Q: What does DFT-r2SCAN give for β-ZrSi [Cmcm] (temperature: 933, phases: crystal)?
A: The crystal volume V at T = 933 K from ab initio MD is 18.09 Å^3/atom.